Calculated properties

Crystal & Symmetry & Case & Functional & Remark & Diffusion barrier of interstitial copper along the most favourable path [eV] \\
\hline
Si(CN2)2 & Pn-3m & - & r²SCAN (on a learned potential's structures, which DFT didn't relax again where its forces were small, with any size correction from that potential's own relaxations) & here with no correction for the supercell's size & 0.603 \\
triclinic Co$_5$Fe$_3$(PO$_4$)$_6$ & P$\bar{1}$, No. 2 & ion: Cu, by: interstitial, directions: 1 & r²SCAN+U (on a learned potential's structures, which DFT didn't relax again where its forces were small, with any size correction from that potential's own relaxations) & here with no correction for the supercell's size & 1.251 \\
orthorhombic Dy$_2$O$_2$(CO$_3$) & Cmcm, No. 63 & - & r²SCAN (on a learned potential's structures, which DFT didn't relax again where its forces were small, with any size correction from that potential's own relaxations) & - & 1.05 \\
zircon-type lutetium orthovanadate & - & - & r²SCAN (on a learned potential's structures, which DFT didn't relax again where its forces were small, with any size correction from that potential's own relaxations) & - & 0.109 \\